Simulation summary

Calculations on the reaction N-H* + MoF6 → N-MoF5* + HF on NH$_{2}$/OH/NH-terminated amorphous Si$_{2}$N$_{2}$O (1.7, 3.4 and 3.4 groups/nm², respectively) (1.18 nm² supercell, gas pressure 10 Pa) with transition-state theory on optB88-vdW//r²SCAN+rVV10 (remark: r2SCAN+rVV10 missed its lab check on sticking probabilities; includes a surface proton's move; its edge-sharing tetrahedra may be unusually reactive; one patch of a glass that a learned potential made; other bonds change too; the adsorbed by-product has given its proton to another atom; the slab has a lower form; with estimated vibrations) yield a log10 of the net rate per site in s⁻¹, ignoring competing reactions (150 °C) of -1.1, a log10 of the net rate per site in s⁻¹, ignoring competing reactions (250 °C) of -1.2, a log10 of the net rate per site in s⁻¹, ignoring competing reactions (350 °C) of -1.2 and a log10 of the net rate per site in s⁻¹, ignoring competing reactions (450 °C) of -1.2.

Calculations on the reaction N-H* + HfCl4 → N-HfCl3* + HCl on (0001) surface of β-Si$_{3}$N$_{4}$ bearing 6.0 Si-H bonds and 6.0 NH groups per square nanometer (1.50 nm² supercell, gas pressure 10 Pa) with transition-state theory on HSE06-D3(BJ)//r²SCAN+rVV10 (remark: r2SCAN+rVV10 missed its lab check on sticking probabilities; a lower path may exist; with estimated vibrations) yield a log10 of the net rate per site in s⁻¹, ignoring competing reactions (150 °C) of -16.9, a log10 of the net rate per site in s⁻¹, ignoring competing reactions (250 °C) of -13.9, a log10 of the net rate per site in s⁻¹, ignoring competing reactions (350 °C) of -11.8 and a log10 of the net rate per site in s⁻¹, ignoring competing reactions (450 °C) of -10.3.

Calculations on the reaction CF3COOH → O2CCF3* + H* on OH-terminated amorphous Al$_{2}$O$_{3}$ (7.2 OH nm⁻²) (1.11 nm² supercell, gas pressure 10 Pa) with transition-state theory on rev-vdW-DF2//r²SCAN+rVV10 (remark: this method missed its lab check on sticking probabilities; one patch of a glass that a learned potential made; other bonds change too; the product can fall back, so it assumes a further step that takes 1 s; the product is barely a minimum; the slab has a lower form; with estimated vibrations) yield a log10 of the net rate per site in s⁻¹, ignoring competing reactions (150 °C) of -2.0, a log10 of the net rate per site in s⁻¹, ignoring competing reactions (250 °C) of -3.8, a log10 of the net rate per site in s⁻¹, ignoring competing reactions (350 °C) of -5.5 and a log10 of the net rate per site in s⁻¹, ignoring competing reactions (450 °C) of -6.7.

Calculations on the reaction [C2H5O]* + Hf(OtBu)4 → OtBu* + [C2H5O]Hf(OtBu)3 (Hf(OtBu)4 = tetrakis(tert-butoxo)hafnium) at a full inhibitor layer of ethanol (bound by EtOH → C2H5O* + ½ H2; 4.7 per nm²), less one molecule per cell, on bare Cu(111) (1.48 nm² cell, gas at 10 Pa) with transition-state theory on optB88-vdW//r²SCAN+rVV10 (remark: not checked against measurements; from a constrained structure, not a true saddle; with estimated vibrations) yield a log10 of the net rate per site in s⁻¹, ignoring competing reactions (150 °C) of -3.0, a log10 of the net rate per site in s⁻¹, ignoring competing reactions (250 °C) of -3.3 and a log10 of the net rate per site in s⁻¹, ignoring competing reactions (350 °C) of -3.4.

With transition-state theory on HSE06-D3(BJ)//r²SCAN+rVV10, we obtain for the reaction O-H* + HfCl4 → O-HfCl3* + HCl at a full inhibitor layer of butylphosphonic acid (bound by BuPO3H2 + OH* → PC4H10O3* + H2O; 4.5 per nm²) on hydroxylated monoclinic ZrO$_{2}$($\bar{1}$11) facet bearing 4.5 bridging OH groups per square nanometer (1.33 nm² supercell, gas pressure 10 Pa) (remark: not checked against measurements; from a constrained structure, not a true saddle; the final products' energy is unknown; the reference layer relaxed to a lower form; with estimated vibrations) a log10 of the net rate per site in s⁻¹, ignoring competing reactions (150 °C) of -43.8, a log10 of the net rate per site in s⁻¹, ignoring competing reactions (250 °C) of -33.1 and a log10 of the net rate per site in s⁻¹, ignoring competing reactions (350 °C) of -27.3.

With transition-state theory on HSE06-D3(BJ)//r²SCAN+rVV10, we obtain for the reaction OH* + aniline → NHPh* + H2O on Si0.5Ge0.5(100), with OH on each dimer's Si and H on its Ge, on alternate sides of the row (1.22 nm² supercell, gas pressure 10 Pa) (remark: r2SCAN+rVV10 missed its lab check on sticking probabilities; one random arrangement of the alloy; with estimated vibrations) a log10 of the net rate per site in s⁻¹, ignoring competing reactions (150 °C) of -10.9, a log10 of the net rate per site in s⁻¹, ignoring competing reactions (250 °C) of -9.1, a log10 of the net rate per site in s⁻¹, ignoring competing reactions (350 °C) of -7.8 and a log10 of the net rate per site in s⁻¹, ignoring competing reactions (450 °C) of -6.9.

With transition-state theory on rev-vdW-DF2//r²SCAN+rVV10, we obtain for the reaction [C4H9O3P]H* + MoCl5 → [C4H9O3P]MoCl4* + HCl at a full inhibitor layer of butylphosphonic acid (bound by BuPO3H2 + OH* → PC4H10O3* + H2O; 3.3 per nm²), less one molecule per cell, on OH-terminated amorphous HfO$_{2}$ (6.7 OH nm⁻²) (1.19 nm² supercell, gas pressure 10 Pa) (remark: not checked against measurements; from a constrained structure, not a true saddle; one patch of a glass that a learned potential made; the true top may be higher; with estimated vibrations) a log10 of the net rate per site in s⁻¹, ignoring competing reactions (250 °C) of -7.3, a log10 of the net rate per site in s⁻¹, ignoring competing reactions (400 °C) of -6.1 and a log10 of the net rate per site in s⁻¹, ignoring competing reactions (550 °C) of -5.4.

With transition-state theory on optB88-vdW//r²SCAN+rVV10, we obtain for the reaction EtOH → OEt* + H* (by O-H scission, with the H going to the surface's N; EtOH = ethanol) on bare TiN(100) (1.16 nm² cell, gas at 10 Pa) (remark: r2SCAN+rVV10 missed its lab check on sticking probabilities; the product can fall back, so it assumes a further step that takes 1 s) a log10 of the net rate per site in s⁻¹, ignoring competing reactions (150 °C) of -3.5, a log10 of the net rate per site in s⁻¹, ignoring competing reactions (250 °C) of -5.2, a log10 of the net rate per site in s⁻¹, ignoring competing reactions (350 °C) of -6.4 and a log10 of the net rate per site in s⁻¹, ignoring competing reactions (450 °C) of -7.2.